DFT results

At the r²SCAN+rVV10 level, NiBi6Br (space group Cm) shows a signed spin polarisation of the current (majority +, minority −) of 0.0 %, a root-mean-square Fermi speed ⟨v_F²⟩^(1/2) of 4.51 10⁵ m/s, a min. plasma freq. over all directions of 0.76 eV, an electron mean free path–resistivity product λρ_0 of 48.6 10⁻¹⁶ Ω m², a ρ<sub>0λ</sub> along the optimal transport axis of 18.6 10⁻¹⁶ Ω m² and a ρλ figure of merit along the least favorable axis of 375.2 10⁻¹⁶ Ω m².